DFT results

We ran rev-vdW-DF2//r²SCAN+rVV10 on the reaction O(surface) + 2 HF(g) → 2 F(surface) + H2O(g) on rearranged form of fluorinated β-Ga2O3(010), with terminal F and bridging F, after replacing 2.2 O per nm² by 2 F each (1.37 nm² cell) (remark: not checked against measurements; a rebuilt layer, which a real surface needn't reach) and found that its average reaction energy from zero to this coverage is -0.79 eV and its avg. reaction energy, initial coverage 1.5 nm⁻², final coverage as stated is -0.81 eV. When the reaction MoCl5 → MoCl4* + Cl* at a full inhibitor layer of bis(dimethylamino)dimethylsilane (bound by SiMe2(NMe2)2 → SiC6H17N2* + ½ H2; 1.9 per nm²) on Ru(0001) (clean surface) (supercell area of 1.57 nm²) is calculated with r²SCAN+rVV10 (remark: not checked against measurements; an unconfirmed saddle; the inhibitors move aside, over an unknown barrier), the E_TS − E(separated reactants) is -4.65 eV and the ΔE_TS = E_TS(with inhibitor) − E_TS(without inhibitor), best site on each surface is 1.17 eV. When the reaction O-H* + GaEt3 → O-GaEt2* + C2H6 (first ligand exchange) on hydroxylated monoclinic HfO2(-111), with 2.3 terminal OH and 2.3 bridging OH per nm² (1.31 nm² cell) is calculated with ωB97M-V//r²SCAN+rVV10 (remark: r2SCAN+rVV10 missed its lab check on barriers; a higher saddle may lie on the way; includes a rearrangement after desorption; other bonds change too), the max(E_j − E_i) over all states i and later states j of the reaction path, including the desorbed state is 0.93 eV. We ran LAK on r²SCAN geometries on an O atom (bonded to 2 In, 1 Ga and 1 Zn; 2.52 Å from the defect) at an O vacancy holding one H (charge +1; as H on metal; the missing O was bonded to 1 In, 1 Ga and 2 Zn; nearest metals Zn at 2.0 Å, Zn at 2.0 Å, Ga at 2.2 Å, In at 2.9 Å and Zn at 3.1 Å) in amorphous oxide with a metal composition of In:Ga:Zn = 2:1:2 (remark: such values missed their lab check; a learned potential made the glass; includes a lasting rearrangement of the glass) and found that its NQCC C_Q for ¹⁷O is 2.75 MHz. When P on O's site in MgO (space group Fm-3m) (charge 0, spin 1/2, about D3d symmetry, nucleus: Mg with 6 O at 2.09 to 2.12 Å, 3.61 Å from the atom with the most spin, mean of 2 alike) is calculated with r²SCAN on HSE06 geometries (remark: the isotropic part lacks core polarization), the ²⁵Mg Fermi contact term a_iso is 0.49 MHz and the axial component b of the ²⁵Mg hyperfine tensor (A_∥ = A_iso + 2b) is -0.09 MHz. We ran PBE0-D3(BJ)//ωB97X-D3(BJ) on dissociative electron attachment to gas-phase Co(SiH3)(CO)4 producing Co(SiH3)(CO)3⁻ and CO (remark: not checked against measurements; the double hybrid and the other functionals disagree) and found that its thermodynamic threshold (T = 0 K) is -0.64 eV. When the elementary step MoHO2Cl* + H* → MoO2Cl* + H2* on Mo(110) is calculated with harmonic transition-state theory on optB88-vdW//rev-vdW-DF2 (remark: the same calculation in rev-vdW-DF2 missed its lab check on barriers), the log10 k_fwd (s⁻¹ per site, unit coverages) at 200 °C is 0.3, the log10 k_fwd (s⁻¹ per site, unit coverages) at 300 °C is 2.6, the log10 k_fwd (s⁻¹ per site, unit coverages) at 400 °C is 4.3 and the log₁₀(k_−1/s⁻¹), reverse step, per site with θ = 1 for each reacting adsorbate, T = 300 °C is 8.9. We ran PBEsol on polar Pca2₁ Hf0.25Zr0.75O2 containing Sc on 6.25% of cation sites together with compensating O-site vacancies on 1.56% of O sites (0 GPa, Zr23Hf7Sc2O63 quasirandom supercell, single configuration, single domain, 1-axis on the long axis, 3-axis on the polarization vector as defined from cubic fluorite) (remark: not checked against measurements) and found that its elastic stiffness C44 is 78 GPa, its elastic stiffness C55 is 79 GPa and its elastic stiffness C66 is 112 GPa. When the gas-phase reaction TaF4(NH2) → TaF3(NH2) + F is calculated with CCSD(T)//PBE0-D3(BJ), the bond dissociation enthalpy (BDE) at 298 K is 612.2 kJ/mol. We ran binary-encounter-Bethe (BEB) theory on Hartree-Fock orbitals with an ωB97M-V threshold on gaseous BH(NH2) (name: amidohydridoboron) (remark: not checked against measurements) and found that its maximum total electron ionization cross section σ_max is 5.01 Å² and its electron energy at the peak of the ionisation cross section is 70 eV. We ran ωB97M-V//ωB97X-D3(BJ) on the gas-phase ligand exchange Mo(CH2CHCH2)Cp(CO)2 + Si2H6 → MoHCp(CO)2 + CH2CHCH2SiH2SiH3 (remark: not checked against measurements) and found that its Δ_rH(298 K) is 143.9 kJ/mol, its Gibbs free energy of the products relative to the reactants at 100 °C and 1 bar is 125.4 kJ/mol, its Gibbs free energy of the products relative to the reactants at 200 °C and 1 bar is 120.9 kJ/mol, its Gibbs free energy of the products relative to the reactants at 300 °C and 1 bar is 116.5 kJ/mol and its Gibbs free energy of the products relative to the reactants at 400 °C and 1 bar is 112.1 kJ/mol. When the first transition structure in the reaction where H3PO4 cleaves the Si–N bond of Si(OH)2F–NHSiH3 (a molecular model of silicon nitride) in water (3 further explicit waters, etchant at 1 mol/L, associative path; at this point: Si-O forms) is calculated with ωB97M-V/SMD//B3LYP-D4, the Si-N Wiberg bond order (bond to the leaving group) is 0.79, the IAO charge on the central Si atom is 1.91 e, the charge of the departing N atom in the intrinsic atomic orbital basis is -1.20 e and the Si-O Wiberg bond order (forming bond) is 0.20. When an O atom (bonded to 4 In; 3.42 Å from the defect) at interstitial H (charge +1; as a hydroxyl; nearest metals In at 2.5 Å, In at 2.7 Å, Ga at 2.7 Å, In at 2.8 Å and In at 2.9 Å) in amorphous oxide with a metal composition of In:Ga:Zn = 10:1:1 is calculated with r2SCAN (remark: such values missed their lab check; a learned potential made the glass; includes a lasting rearrangement of the glass), the NQCC C_Q for ¹⁷O is 1.51 MHz and the EFG asymmetry parameter η is 0.53. When SiCl2N(CH3)2 adsorbed on Si-terminated hexagonal MoSi2(10-11) is calculated with r²SCAN+rVV10//rev-vdW-DF2 (remark: the same calculation in rev-vdW-DF2 missed its lab check), the formation energy against CH4(g), NH3(g), SiH4(g), HCl(g) and H2(g) is -1.53 eV. When the point defect V_B in c-boron nitride (charge 0, spin 3/2, about Td symmetry, nucleus: B with 4 N at 1.56 Å, 2.88 Å from the atom with the most spin, mean of 12 alike) is calculated with PBEsol on HSE06 geometries, the ¹¹B isotropic HFCC is -0.71 MHz, the ¹¹B anisotropic hyperfine constant b (A∥ = a + 2b) is 0.28 MHz, the boron-11 quadrupole coupling constant (QCC) is 0.01 MHz and the spin-up minus spin-down electron count in the atom's Voronoi cell is -0.001 electrons. When initially clean anatase TiO2(101) after substitution of 7.8 O atoms per nm², each by 2 Cl (cell area 1.16 nm²) is calculated with r²SCAN+rVV10 (remark: a rebuilt layer, which a real surface needn't reach; from a provisional projection), the average ICOHP per intact Ti–O backbond prior to modification, for raised surface Ti coordinated to 2 added Cl is -4.08 eV and the ⟨ICOHP⟩ of intact Ti–O back bonds after modification (lifted surface Ti carrying 2 added Cl) is -4.33 eV. When H2 adsorbed on a full inhibitor layer of methanesulfonic acid (bound by MeSO3H + OH* → CH3SO3* + H2O; 3.4 per nm²) on amorphous SiO2 film surface with an areal OH density of 4.1/nm² (in-plane cell area 1.45 nm², pressure of the gas 10 Pa) is calculated with transition-state theory on optB88-vdW//r²SCAN+rVV10 (remark: r2SCAN+rVV10 missed its lab check on layers' densities and losses; one patch of a glass that a learned potential made; the slab has a lower form), the log10(θ) at adsorption-desorption equilibrium for the intact molecule, 250 °C, reactions ignored is -7.0. When one CO2 molecule in amorphous Si4O5N2 (at one cell's lowest site, centred 2.58 Å from the nearest atom of the undisturbed glass, closest contact C to O 2.68 Å) is calculated with rev-vdW-DF2 on r²SCAN+rVV10 geometries (remark: not checked against measurements; a learned potential made the glass; for the intact gas, which may also react with the glass), the ΔE_sol (free gas → dissolved state, negative if exothermic) is -0.19 eV. We ran r²SCAN+rVV10 on initially bare β-Si3N4(10-10), after adsorbing 3.0 HCl per nm² (1.32 nm² cell) (remark: a rebuilt layer, which a real surface needn't reach) and found that its average Bader charge on added H atoms coordinated to 1 N is 0.44 e and its r(H-N), average bond length for added H atoms bonded to 1 N is 1.016 Å. When the point defect Ta_i in corundum (aluminium oxide) is calculated with r2SCAN, the QTAIM charge of the Ta atom with the defect in the +3 charge state is 1.82 e, the QTAIM charge of the Ta atom with the defect in the +1 charge state is 0.69 e, the QTAIM charge of the Ta atom with the defect in the 0 charge state is 0.11 e, the QTAIM charge of the Ta atom with the defect in the -2 charge state is -0.94 e and the QTAIM charge of the Ta atom with the defect in the -3 charge state is -1.21 e. When a surface O atom (bonded to 2 H and Zr; donating an H bond to O; 0.9 Å above the adsorbate-free surface's top heavy atom) beside reacted BuPO3H2 (split into C4H10O3P (on Zr) and H (on O)) on hydroxylated monoclinic ZrO2(-111) surface (4.5 bridging OH/nm²) (at a coverage of 0.75/nm²) is calculated with r²SCAN ΔSCF on r²SCAN+rVV10 geometries (remark: its lab check passed, but had no case like this; other products may be lower), the O 1s core ionization energy (relative to the vacuum level of the surface with no adsorbate, calibrated using one experimental peak) is 537.96 eV, the E_B(O 1s) − E_B(substrate O 1s) is 3.30 eV, the initial-state contribution to the O 1s core-level shift relative to the substrate peak is 1.39 eV and the ΔBE_final(O 1s) vs. substrate peak is 1.91 eV. When the reaction SiClI3* → SiI3* + Cl* on Si-terminated TiSi(210) (axes b < c < a) is calculated with RPBE//rev-vdW-DF2 (remark: not checked against measurements; an adsorbate has partly split), the ΔE of reaction with adsorbates at infinite separation is -0.50 eV. When the Au adatom on Au-terminated fluorite AuAl2(100) (bulk-terminated, minimum-surface-energy termination) is calculated with r2SCAN (remark: not checked against measurements; its lowest form is Al vacancy plus Al adatom plus Au adatom; this ideal face wouldn't be stable in equilibrium), the effective formation energy with chemical potentials set by the stoichiometric bulk crystal at 300 °C is -0.12 eV. When one Zn atom filling a single Ir vacancy 0.6 Å beneath the Si-terminated (011) facet of IrSi (crystal axes b, a, c in order of increasing length) is calculated with BEEF-vdW on rescaled rev-vdW-DF2 geometries (remark: the same calculation in rev-vdW-DF2 missed its lab check on pure metals; reference state: a whole plane shifted sideways, so it may depend on the slab's size), the energy change on moving the impurity to this site from an equivalent site 3.5 Å below the surface is -0.22 eV. When N(CH3)2(a) → CH3NCH2(a) + H(a) on the Si-terminated (10-12) face of TaSi2 is calculated with r²SCAN+rVV10//rev-vdW-DF2 (remark: not checked against measurements), the ΔE of reaction with adsorbates at infinite separation is 0.21 eV. When wurtzite GaN with Mg on 25% of the cation sites and Sn on 25% of the cation sites (stress-free, one quasi-random Ga24Mg12Sn12N48 cell) is calculated with r²SCAN+rVV10, the effective coordination number of N is 3.9 and the average bond length of N is 2.005 Å. We ran PBEsol on La3Pd4Zn4 (space group Immm) (r2SCAN structure, axes a < b < c) and found that its ρ₀λ product along a (constant mean free path approximation) is 13.0 ×10⁻¹⁶ Ω m², its resistivity–mean free path product for transport along b, constant-λ approximation is 18.9 ×10⁻¹⁶ Ω m², its ρλ along the c axis at constant λ is 24.5 ×10⁻¹⁶ Ω m² and its product of bulk resistivity and electron mean free path ρ_0λ (constant λ, conductivity averaged over directions) is 17.6 ×10⁻¹⁶ Ω m². When a cell of 16 MgO formula units in the NaCl structure with 2 Be substituting for Mg (one special quasirandom structure, (111) film biaxially strained by +1%, space group P1, pseudocubic a ≤ b ≤ c) is calculated with PBEsol (remark: not checked against measurements; includes local shifts around the defects), the average Mg polar off-centering along a is 0.028 Å, the mean polar displacement Δ_Mg along b is 0.028 Å, the site-averaged Mg polar displacement δ_c is 0.014 Å and the point-charge polarization with formal ionic charges is 20.0 μC cm⁻². When an O atom (bonded to 3 In and 1 Zn; 3.32 Å from the defect) at an O vacancy holding one H (charge +1; as H on metal; the missing O was bonded to 1 In, 1 Ga and 1 Zn; nearest metals Ga at 1.6 Å, Zn at 2.1 Å, In at 2.5 Å, Zn at 3.0 Å and In at 3.6 Å) in amorphous InGaZnO4 of low density (5.24 g/cm³) is calculated with r2SCAN (remark: such values missed their lab check; a learned potential made the glass), the NQCC C_Q for ¹⁷O is 3.57 MHz and the EFG asymmetry parameter η is 0.48. When P in place of one Ta atom 3.3 Å below the N-terminated ε-TaN(10-11) surface is calculated with r²SCAN+rVV10 on rescaled rev-vdW-DF2 geometries (remark: the same calculation in rev-vdW-DF2 missed its lab check on pure metals), the reaction energy of P-for-Ta substitution by PH3 gas, with 3/2 H2(g) and solid Ta as by-products is 4.23 eV. We ran transition-state theory on rev-vdW-DF2//r²SCAN+rVV10 on MoO2Cl2 adsorbed on amorphous WO3 with 4.1 OH per nm² (a model of tungsten's native oxide) (1.46 nm² cell, gas at 10 Pa) (remark: not checked against measurements; one patch of a glass that a learned potential made) and found that its log10(θ) at adsorption-desorption equilibrium for the intact molecule, 250 °C, reactions ignored is -8.6. We ran PBE0-D3(BJ)/SMD//B3LYP-D4 with no outer waters on the aqueous half-reaction [SbF3(OH)3]⁻ + 2 H⁺ + 2 e⁻ ⇌ [SbF3(OH)]⁻ + 2 H2O (remark: the same calculation in ωB97M-V/SMD missed its lab check; the method's mean absolute error on like measurements is 0.38 V) and found that its E° vs SHE is 0.58 V.